DFT results

According to r2SCAN+rVV10, 1L PbGeSSe (SnS-type, top Ge/Se, bottom Pb/S) (uniform polarization switching, lattice not relaxed, at the highest-energy point of the path) (remark: not checked against measurements) has a Pb–Se bond length at 5-coordinated Pb of 2.74 Å, a shortest Pb-S bond distance (Pb coordination number 5) of 2.89 Å, a longest Pb–S bond distance at the 5-coordinate Pb site of 3.04 Å, a Ge–S bond length at 5-coordinated Ge of 2.37 Å, a shortest Ge-Se bond distance (Ge coordination number 5) of 2.73 Å and a longest Ge–Se bond distance at the 5-coordinate Ge site of 3.20 Å.